| compound | case | functional | remark | result |
|---|---|---|---|---|
| the transition state in the aqueous cleavage of the Mo-O bond of MoO2(OH)-OMoO2OH (a cluster model of MoO3) by OH⁻ | 3 further explicit waters, etchant at 1 mol/L, hydrolysis; at this point: Mo-O breaks | ωB97M-V/SMD//B3LYP-D4 | - | Mo-O Wiberg bond order (bond to the leaving group) 0.06; intrinsic atomic orbital charge on the central Mo 1.93 e; intrinsic atomic orbital charge on the leaving O -0.81 e |
| first transition state in the aqueous cleavage of the Mo-O bond of MoO2(OH)-OMoO2OH (a cluster model of MoO3) by HO2⁻ (keeping its O-O bond) | 3 further explicit waters, etchant at 1 mol/L, a path on which the metal first binds the new group; at this point: Mo-O forms | ωB97M-V/SMD//B3LYP-D4 | the vibrations don't confirm a saddle | Mo-O Wiberg bond order (bond to the leaving group) 0.80; intrinsic atomic orbital charge on the central Mo 1.93 e; intrinsic atomic orbital charge on the leaving O -0.83 e; Mo-O Wiberg bond order (forming bond) 0.03 |
| TS2 for Mo–O bond cleavage in MoO2(OH)-OMoO2OH (MoO3 cluster model) by aqueous HF2⁻ | 3 further explicit waters, etchant at 1 mol/L, a path on which the metal first binds the new group; at this point: Mo-F forms and H transfer | ωB97M-V/SMD//B3LYP-D4 | - | Mo-O Wiberg bond order (bond to the leaving group) 0.77; intrinsic atomic orbital charge on the central Mo 1.96 e; intrinsic atomic orbital charge on the leaving O -0.82 e |
| third transition state in the aqueous cleavage of the Mo-O bond of MoO2(OH)-OMoO2OH (a cluster model of MoO3) by HO2⁻ (keeping its O-O bond) | 3 further explicit waters, etchant at 1 mol/L, a path on which the metal first binds the new group; at this point: Mo-O breaks | ωB97M-V/SMD//B3LYP-D4 | the vibrations don't confirm a saddle | Mo-O Wiberg bond order (bond to the leaving group) 0.09; intrinsic atomic orbital charge on the central Mo 1.89 e; intrinsic atomic orbital charge on the leaving O -0.76 e |